Calculations on the (010) surface of CdHgZn3Te5 [Cm] (8.8 Å film) with HSE06 hybrid DFT yield an electron affinity of 3.48 eV.